Simulation summary

Crystal	Case	Method	Remark	Mean ΔE_rxn from zero up to this coverage [eV]	Mean differential reaction energy over the coverage step from 1.6 per nm² to this coverage [eV]
Si(110), with one H on each top Si atom, after adsorbing 3.2 H per nm²	reaction 1/2 H2(g) → H(surface), 1.25 nm² cell	rev-vdW-DF2//r2SCAN+rVV10	r2SCAN+rVV10 missed its lab check on metals; a rebuilt layer, which a real surface needn't reach	0.10	-0.01